DFT results

reaction AlH2(EtCp)* → AlH2* + (EtCp)* on Al-terminated Ni2Al3(10-11) by RPBE//rev-vdW-DF2 (remark: this method puts whole depositions too far uphill; an adsorbate's ring lies on the surface, and has nearly left its metal) -> reaction energy for separately adsorbed reactants and products -0.83 eV